Q: What does PBE+D3(BJ) give for a tantalum-on-molybdenum substitution (Ta(Mo)) (site 2 of 2) in WMoS2Se2 in Pm (1/4 substitution) (remark: doubtful)?
A: The cell spin magnetic moment is 0.163 μ_B and the maximum local spin moment is 0.021 μ_B.

Task: estimate the PET-MAD-S 1.6 (machine-learned potential) result for a (11-20) slab of PbGe2C in P-6m2 (9.8-Å-thick slab).
Answer: surface energy σ 0.8 J m-2

Q: What does DFT (PBEsol) give for a (100) slab of C49-TiSi2 (3.5-Å-thick slab)?
A: The surface energy σ is 2.4 J m-2.

Q: What does DFT (PBE) give for the (110) surface of CsTlClBr in P4mm (3.4 Å film)?
A: The mean nearest-neighbour distance is 3.127 Å, the geometric slab thickness excluding atomic radii is 0.000 Å and the separation of the closest pair of atoms is 2.790 Å.

Q: What does PBE+D3(BJ) give for chalcopyrite CuGaSe2 (remark: doubtful: it includes the strain energy of another functional's geometry)?
A: The formation energy from the elements is -0.4 eV atom⁻¹.
When CuGaSe2 (I-42d) is measured, the formation enthalpy is -316.6 kJ/mol.

Q: What does revPBE give for a (101) slab of KFe2As2 in I4/mmm (3.6-Å-thick slab)?
A: The total magnetic moment per atom is 0.9 μ_B/atom.

Q: What does PET-MAD-S 1.6 (machine-learned potential) give for Zn3STe2 in Cm?
A: The lowest optical phonon frequency at Γ (imaginary shown as negative) is 50.55 cm-1.

Q: What does PBE+D3(BJ) give for In3GaSe2S2 in P3m1?
A: The ρ_calc is 4.992 g/cm³, the mean nearest-neighbour distance is 2.553 Å, the unit-cell parameter a is 3.875 Å, the c is 16.28 Å, the avg. distance from In to its 4 NNs is 2.624 Å and the avg. distance from Ga to its 4 NNs is 2.485 Å.